First-principles data

With HSE06 on r²SCAN geometries, we obtain for a Zn atom (bonded to 4 O at 1.94 to 2.03 Å) in amorphous Ga-Zn oxide (Ga:Zn = 1:5) (defect-free, quenched sample 6) (remark: such values missed their lab check; a learned potential made the glass) a QCC C_Q for Zn-67 of -17.3 MHz.

With rev-vdW-DF2, we obtain for the reaction SiH3N(CH3)2* → N(CH3)2* + SiH3* on Ni-terminated δ-Ni2Si(100) (axes b < a < c) precovered with 5.7 Cl per nm² (slab cell with a surface area of 1.05 nm²) (remark: this method missed its lab check on clean surfaces' barriers; the layer rearranges into a higher form than its reference, and a lower one may exist; it may split as it lands) an activation energy (E<sub>a</sub>) relative to the adsorbed reactant state of 0.71 eV.

With PBEsol ΔSCF on r²SCAN+rVV10 geometries, we obtain for a Cl atom (bonded to Zr; 1.7 Å above the adsorbate-free surface's top heavy atom) of intact adsorbed ZrCl4 on pristine am-Al<sub>2</sub>O<sub>3</sub> surface (coverage = 0.90/nm2) (remark: its lab check passed, but had no case like this; one small patch, and a learned potential made the glass; at best metastable, as a reacted form is lower) a BE(Cl 2p3/2) relative to E<sub>vac</sub> of the surface prior to adsorption (single-line experimental calibration) of 204.69 eV.

Calculations on a substitutional Zn impurity at the Zr site (ZnZr) in ferroelectric orthorhombic ZrO<sub>2</sub> with HSE06 (remark: the host's gap may be too narrow) yield an ε(2+/0) − E<sub>v</sub> of 1.12 eV, an E<sub>c</sub> − ε(2+/0) of 4.41 eV, an ε(0/2−) − E<sub>v</sub> of 1.42 eV and an E<sub>c</sub> − ε(0/2−) of 4.11 eV.

With PBEsol on rescaled r²SCAN geometries, we obtain for S bound to the N vacancy in ZrN (Fm-3m) (S at a site neighboring 6 Zr) (remark: not checked against measurements; the lowest interstitial has a host atom off its site, which may take a high barrier to reach; in the undisturbed crystal it would dissolve less, bind to vacancies much more strongly and perhaps move faster; the small cell strains the interstitial, raising its energy) a vacancy trapping energy of interstitial sulfur neglecting zero-point energy (positive when trapping is favorable) of 6.16 eV and a trapping energy of interstitial sulfur at the vacancy (positive if trapping is favourable, including r2SCAN zero-point energy) of 6.16 eV.

With PBEsol ΔSCF on r²SCAN+rVV10 geometries, we obtain for a Cu atom (in C5HCuF6O2; bonded to 2 O, and to O of the surface) of the adsorbed product of the step O-H* + Cu(hfac)2 → O-Cu(hfac)* + Hhfac on hydroxylated α-cristobalite SiO<sub>2</sub>(101) (single silanols, 4.9 OH/nm²) (coverage = 0.61/nm2) (remark: its lab check passed, but had no case like this; its calibration, in a metal, may not carry over; the product may have lower forms; less sure, as electrons probably drifted into a level that the hole pulls down; about the mean of a spin-split line; functionals disagree widely; less sure for a transition metal in a compound) a BE(Cu 2p3/2) relative to E<sub>vac</sub> of the surface prior to adsorption (single-line experimental calibration) of 939.39 eV.

Calculations on an O atom (bonded to 1 In and 2 Ga; 3.40 Å from the defect) at interstitial H (charge -1; as H on metal; nearest metals Ga at 1.7 Å, Zn at 1.8 Å, Ga at 2.7 Å, Ga at 3.1 Å and In at 3.2 Å) in a-In–Ga–Zn–O with cation ratio In:Ga:Zn = 2:3:1 with HSE06 on r²SCAN geometries (remark: such values missed their lab check; a learned potential made the glass; usually not the lowest form at this charge) yield a C_Q (e²qQ/h) of ¹⁷O of 6.13 MHz.

Calculations on the reaction GeH4(g) + H* → GeH3* + H2(g) (exchange with a surface group; the molecule's Ge atom gives one of its own H atoms to the leaving group, and takes the surface's) at a surface Sn atom next to Ge on (2×1) phase of H-covered Ge(001) (in-plane supercell area 2.56 nm²) with RPBE//r²SCAN+rVV10 (remark: not checked against measurements; the path's product lies well above the lowest) yield an energy of the separated products relative to the separated reactants of 0.62 eV, a ΔE<sub>rxn</sub> from the separated reactants to the adsorbed products, prior to desorption of 0.72 eV and a desorption energy of the gaseous product of -0.10 eV.

With r2SCAN, we obtain for C on Si's site with added H near the interface of pseudomorphic Si0.75Ge0.25 on Si(001) (3.4 Å into the Si0.75Ge0.25 from interface 1) (remark: one site in one model; not checked against measurements) a binding energy of H relative to an interstitial H 8.3 Å into the Si<sub>0.75</sub>Ge<sub>0.25</sub>, E<sub>F</sub> at the VBM of Si<sub>0.75</sub>Ge<sub>0.25</sub> (positive = bound) of 0.76 eV, a binding energy of H (positive for bound) referenced to the H interstitial 8.3 Å deep in Si<sub>0.75</sub>Ge<sub>0.25</sub>, E<sub>F</sub> at midgap of Si<sub>0.75</sub>Ge<sub>0.25</sub> of 0.98 eV and a binding energy of H (positive for bound) referenced to the H interstitial 8.3 Å deep in Si<sub>0.75</sub>Ge<sub>0.25</sub>, E<sub>F</sub> at the conduction-band minimum of Si<sub>0.75</sub>Ge<sub>0.25</sub> of 0.74 eV.

Calculations on wurtzite ZnO co-doped with Li (25% of cation sites) and Ga (25% of cation sites) (cell relaxed to zero stress, single Zn<sub>24</sub>Li<sub>12</sub>Ga<sub>12</sub>O<sub>48</sub> SQS, all units switched together via the layered hexagonal phase) with r²SCAN+rVV10 (remark: this method missed its lab check; real films switch at far lower fields) yield a homogeneous-switching coercive field from the path's steepest slope, forward of 13.7 MV/cm and an intrinsic coercive field from max. dE/dP along the path, backward switching of 13.0 MV/cm.

Calculations on the N_2O≡Si• dangling bond with added S, near the Si<sub>4</sub>O<sub>5</sub>N<sub>2</sub>/Si(001) interface (d<sub>int</sub> = 1.9 Å (in a-Si<sub>4</sub>O<sub>5</sub>N<sub>2</sub>, from interface #1)) with HSE06 (remark: one site in one model; the site was built around H, so may be tight; a lower structure may be missing; not checked against measurements) yield an E<sub>b</sub>(S) at constant q = 0 (vs. free S atom, E<sub>b</sub> > 0 means bound) of 3.40 eV, an E<sub>b</sub>(S) at constant q = -1 (vs. free S atom, E<sub>b</sub> > 0 means bound) of 4.54 eV, a S detachment energy to a free atom (electron chemical potential at the Si valence band top, positive if bound) of 2.27 eV, a sulfur binding energy referenced to the free atom for a Fermi level in the middle of the silicon band gap (positive when bound) of 2.94 eV and an E<sub>bind</sub> (isolated S atom reference, E<sub>F</sub> = E<sub>CBM</sub>(Si), > 0 if bound) of 4.06 eV.

Calculations on Ag interstitial in a-SiOCN with 11% H (E<sub>F</sub> = E<sub>CBM</sub> − E<sub>g</sub>/2) with PBEsol on r²SCAN geometries (remark: not checked against measurements; the glass is a bond-switching model) yield a lowest-energy charge state of 1 e.

With RPBE on r²SCAN geometries, we obtain for one impact of a neutral 25 eV F atom on fluorinated monoclinic HfO2(-111), with 18.3 F per nm² (incident along the normal, aimed at a point 0.1 Å from the highest Hf atom, on a line that passes 0.54 Å from F 1.8 Å above the top and 0.10 Å from Hf at the top, slab at 0 K) (remark: not checked against measurements; one trajectory, not a mean) an irreversible energy change: relaxed slab with the F and all ejecta at rest, over the untouched slab and the free projectile of 1.56 eV.

With DD-RSH-CAM, we obtain for a substitutional Au impurity at the Nb site (AuNb) in ferroelectric LiNbO<sub>3</sub> (R3c) (remark: this charge state isn't settled) a distance between Au and its nearest neighbor O in the +1 charge state of 1.94 angstrom, a magnitude of the Au displacement from its lattice site for defect charge +1 of 0.23 angstrom, a distance between Au and its nearest neighbor O in the 0 charge state of 1.95 angstrom, a magnitude of the Au displacement from its lattice site for defect charge 0 of 0.16 angstrom, a distance between Au and its nearest neighbor O in the -2 charge state of 1.96 angstrom and a magnitude of the Au displacement from its lattice site for defect charge -2 of 0.14 angstrom.

Calculations on HI adsorbed on Ru(0001) precovered with 1.3 cod per nm² (1.59 nm² cell, cod: 1,5-cyclooctadiene) with rev-vdW-DF2 yield a shortest interfacial I–Ru bond, adsorbate I to surface Ru of 2.71 angstrom and an intra-adsorbate I–H bond length of 1.78 angstrom.

With ωB97M-V//ωB97X-D3(BJ), we obtain for the gas-phase dissociation Ti(NMe2)3(OSiH3)⁺ → Ti(NMe2)3⁺ + SiH3O (remark: not checked against measurements) a reaction energy for dissociation at 0 K of 3.93 eV.

Calculations on B on Ga's site next to In on Ga's site in wurtzite GaN (P63mc) (in its lowest form at each charge) with HSE06 (remark: a charge isn't stable at this strain; not checked against measurements) yield a thermodynamic transition level ε(+1/0) relative to the valence band maximum at a hydrostatic volumetric strain of -1.5% of -0.008 eV.

With r2SCAN, we obtain for diffusion of interstitial Cd in TiSi<sub>2</sub> (Cmcm) (a < c < b) (remark: not checked against measurements) a migration barrier E<sub>m</sub> (∥ [100]) of 1.37 eV, an E<sub>m</sub> in the (010) plane of 1.53 eV, an E<sub>m</sub> (3D), upper bound of 1.84 eV, a dissolution energy of Cd at the rate-limiting saddle point (reference: bulk cadmium) of 7.07 eV, an energy cost of the true interstitial over the most stable form, where it replaces a host atom on its site of 1.03 eV and a migration barrier for purely interstitial diffusion, without occupying a host lattice site of 1.68 eV.

Calculations on ZrI<sub>4</sub>* on Al-terminated D0₂₃ (tI16) ZrAl<sub>3</sub>(110) with rev-vdW-DF2 (remark: this method missed its lab check) yield a chemisorption or physisorption energy (negative if bound) of -2.77 eV and a formation energy, ΔE<sub>form</sub>, using solid Zr, HI gas and H<sub>2</sub> gas as references of -7.85 eV.

Calculations on a substitutional W impurity at the In site complexed with an O interstitial (W<sub>In</sub>–O<sub>i</sub>) in InGaZnO<sub>4</sub> (P2/m) (cations ordered, In site, first shell of 6 O with mean distance 2.19 Å, m<sub>tot</sub> = 0 μB at q = +3 and 1 μB at q = +2, metastable (not lowest-energy) state at q = +3) with HISS (remark: one charge is never the lowest (negative U); this method missed its lab check) yield an ε(3+/2+) − E<sub>v</sub> of 2.36 eV and an E<sub>c</sub> − ε(3+/2+) of 1.68 eV.

With PBEsol on r²SCAN geometries, we obtain for diffusion of interstitial Zn in MoC (P-6m2) (remark: not checked against measurements) an E<sub>m</sub> in the (001) plane of 1.89 eV, an E<sub>m</sub> (3D), upper bound of 5.03 eV and a dissolution energy of Zn at the rate-limiting saddle point (reference: bulk zinc) of 8.51 eV.

Calculations on the etch step (*Si)3CF + HF(g) → (*Si)2CHF + *SiF (HF breaking the C-Si back bond) on F/4H-SiC(000-1) at a coverage of one F on every surface C site (A<sub>cell</sub> = 0.98 nm²) with r²SCAN+rVV10 (remark: on the hexagonally stacked one of this polytype's two terraces; other bonds change too) yield a Δμ<sub>z</sub> per cell (TS − initial surface, z pointing out of the surface) of 0.04 e Å.

With binary-encounter-Bethe (BEB) theory on G0W0 levels//ωB97X-D3(BJ), we obtain for gaseous SeO2Cl2 (name: dichlorodioxoselenium) (remark: not checked against measurements) a k<sub>iz</sub> (Maxwellian, T<sub>e</sub> = 2 eV) of 1.2e-16 m³/s, a k<sub>iz</sub> (Maxwellian, T<sub>e</sub> = 3 eV) of 1.4e-15 m³/s, a k<sub>iz</sub> (Maxwellian, T<sub>e</sub> = 5 eV) of 1.2e-14 m³/s and a k<sub>iz</sub> (Maxwellian, T<sub>e</sub> = 10 eV) of 7.3e-14 m³/s.

Calculations on the ligand transfer F* + BCl3 → Cl* + BFCl2, which hands Cl to a top Al atom (originally bonded to 3 N and 3 F) on AlN(0001), with three F for every four top Al atoms (1.33 nm² cell) with rev-vdW-DF2//r²SCAN+rVV10 (remark: r2SCAN+rVV10 missed its lab check on barriers; a higher saddle may lie on the way; a more strongly bound state lies off this path; the polar slab has an unscreened field) yield an overall activation barrier including product desorption (maximum energy increase from any state to a subsequent one) of 1.41 eV.